Simulation summary

| Compound | Space group | Functional | g(E_F) [per eV per atom] |
|---|---|---|---|
| Rh4Pd2Sn2B | I4/mmm, no. 139 | DFT-r2SCAN | 0.73 |
| Pd4Cu4Au3 | Immm, no. 71 | DFT-r2SCAN | 0.28 |